First-principles data

## CH7In3O (space group P-1)
rVV10 results
hole mass (harmonic mean over directions): 1.195 m_e
shear modulus (Hill average): 4.61 GPa
Young's modulus (Hill average): 11.78 GPa
Poisson's ratio (Hill average): 0.278

## Sc3AsS3 (space group Cm)
v2-sregTM results
remark: doubtful
hole mass (harmonic mean over directions): 1.625 m_e